Simulation summary

According to r²SCAN, AgPd3 [Cmmm] has a phonon-limited resistivity at 300 K of 8 μΩ cm.
According to PBEsol+DMFT, Ti2O [Pnnm] has a largest lasting moment of a d shell in the paramagnet of 0.107 μB, a largest instantaneous moment of a d shell of 1.582 μB and a mass enhancement of the quasiparticles of 1.213.
According to DFT-LDA, B2 PtSc has an elastic constant C44 of 60.85 GPa, a Poisson's ratio (Hill average) of 0.373, a longitudinal speed of sound in a polycrystal of 4.326 km/s, a transverse speed of sound in a polycrystal of 1.945 km/s and an elastic Debye temperature of 255.0 K. Experiment gives it a Debye temperature of 227 K (CsCl type, calorimetric, extrapolated to 0 K).
At the GGA-PBEsol level, Zn5STe4 [Imm2] shows a formation energy of -0.5 eV/atom.